HfZr2Nb2N5 in R3m, -1% uniaxial strain along [0001] | DFT (PBE) | cell volume per atom 11.5 A^3/atom